Within isotropic Eliashberg theory in PBEsol, Bi3 Hg1 Rh2 (Fmm2) is found to have an isotropic Migdal–Eliashberg critical temperature of 0.4 K.
Ba1 Ge3 Pt1 (I4mm) was studied in isotropic Eliashberg theory in PBEsol, where its isotropic Migdal–Eliashberg critical temperature equals 0.0 K.
Within isotropic Eliashberg theory in PBEsol, Zr4CN3 (P4/mmm) is found to have an isotropic Migdal–Eliashberg critical temperature of 6.0 K.
Within isotropic Eliashberg theory in PBEsol, I1 La2 Se1 (R3̄m) is found to have an isotropic Migdal–Eliashberg critical temperature of 0.9 K.
Within isotropic Eliashberg theory in PBEsol, La6InAl (P4/mmm) is found to have an isotropic Migdal–Eliashberg critical temperature of 10.6 K.
Within isotropic Eliashberg theory in PBEsol, Si1 Sn3 Y4 (Amm2) is found to have an isotropic Migdal–Eliashberg critical temperature of 0.0 K.
Within isotropic Eliashberg theory in PBEsol, L12 PdAu3 (Pm-3m) is found to have an isotropic Migdal–Eliashberg critical temperature of 0.0 K.
Within isotropic Eliashberg theory in PBEsol, As1 Li1 Mo1 Si1 (P4/nmm) is found to have an isotropic Migdal–Eliashberg critical temperature of 0.0 K.
Within isotropic Eliashberg theory in PBEsol, Ac1 Si2 Tc4 (Cmmm) is found to have an isotropic Migdal–Eliashberg critical temperature of 4.2 K.
LaIrSi2 (Cmcm) was studied in isotropic Eliashberg theory in PBEsol, where its isotropic Migdal–Eliashberg critical temperature equals 2.0 K. Experimentally, LaIrSi2 (Cmcm) has a superconducting temperature of 2.03 K (oC16 (CeNiSi2 type)).
Ba2 Pd1 (P3̄m1) was studied in isotropic Eliashberg theory in PBEsol, where its isotropic Migdal–Eliashberg critical temperature equals 0.0 K.
Within isotropic Eliashberg theory in PBEsol, LaSn2 (Cmmm) is found to have an isotropic Migdal–Eliashberg critical temperature of 0.8 K.
Be2 Ge1 Li3 Si1 (R3m) was studied in isotropic Eliashberg theory in PBEsol, where its isotropic Migdal–Eliashberg critical temperature equals 3.3 K.
Within isotropic Eliashberg theory in PBEsol, CaPdCd2 (Cmcm) is found to have an isotropic Migdal–Eliashberg critical temperature of 0.0 K.
H2 Mo1 (P6₃mc) was studied in isotropic Eliashberg theory in PBEsol, where its isotropic Migdal–Eliashberg critical temperature equals 0.9 K.
Within isotropic Eliashberg theory in r2SCAN, Bi2 Ti1 (Fddd) is found to have an isotropic Migdal–Eliashberg critical temperature of 0.0 K.
Ac1 Al2 Ir3 (P6/mmm) was studied in isotropic Eliashberg theory in PBEsol, where its isotropic Migdal–Eliashberg critical temperature equals 4.5 K.
Within isotropic Eliashberg theory in PBEsol, Os1 Tc2 (P6₃/mmc) is found to have an isotropic Migdal–Eliashberg critical temperature of 4.7 K.
Within isotropic Eliashberg theory in PBEsol, Cu2 Li1 P2 Y1 (P3̄m1) is found to have an isotropic Migdal–Eliashberg critical temperature of 0.0 K.
Within isotropic Eliashberg theory in PBEsol, MgRu2Si (Fm-3m) is found to have an isotropic Migdal–Eliashberg critical temperature of 0.4 K.
La1 P1 Rh1 (P6₃/mmc) was studied in isotropic Eliashberg theory in PBEsol, where its isotropic Migdal–Eliashberg critical temperature equals 13.9 K. As measured, La1 P1 Rh1 (I41md) has a superconducting temperature of 2.5 K.
Within isotropic Eliashberg theory in PBEsol, Cu1 Hg1 Se2 (P4̄m2) is found to have an isotropic Migdal–Eliashberg critical temperature of 0.9 K.
Within isotropic Eliashberg theory in PBEsol, Ge1 Th2 (I4/mcm) is found to have an isotropic Migdal–Eliashberg critical temperature of 0.0 K.
Within isotropic Eliashberg theory in PBEsol, LiMgPtAl (F-43m) is found to have an isotropic Migdal–Eliashberg critical temperature of 0.0 K.